DFT-HSE06 predicts that a Li–N defect pair (LiMg–NO) in rock-salt magnesium monoxide (charge +3, spin 1/2, about Cs symmetry, nucleus: Li with 3 O at 1.84 to 1.85 Å, 1 N at 1.86 Å and 3 Mg at 2.45 Å, part of the defect, 1.86 Å from the atom with the most spin) has a principal ⁷Li hyperfine value (smallest in size) of 21.8 MHz, a principal ⁷Li hyperfine value (middle in size) of 22.0 MHz and a principal ⁷Li hyperfine value (largest in size) of 37.2 MHz.
DFT-HSE06 predicts that a Sn–Li defect pair (Sn_Si–Li_i) in alpha-quartz silicon(IV) oxide (charge 0, spin 1/2, about C1 symmetry, nucleus: Li with 4 O at 1.83 to 2.00 Å and 1 Si at 2.59 Å, part of the defect, 2.9 Å from the atom with the most spin) has a principal ⁷Li hyperfine value (smallest in size) of -0.17 MHz, a principal ⁷Li hyperfine value (middle in size) of 0.51 MHz and a principal ⁷Li hyperfine value (largest in size) of 2.86 MHz.
DFT-HSE06 predicts that a Fe–Li defect pair (FeGa–LiGa) in monoclinic gallia (charge 0, spin 5/2, on the Ga site with 4 O at a mean 1.84 Å and the Ga site with 6 O at a mean 2.00 Å, about C1 symmetry, nucleus: Li with 4 O at 1.81 to 2.00 Å, part of the defect, 3.27 Å from the atom with the most spin) has a principal ⁷Li hyperfine value (smallest in size) of -0.06 MHz, a principal ⁷Li hyperfine value (middle in size) of 0.88 MHz and a principal ⁷Li hyperfine value (largest in size) of -1.58 MHz.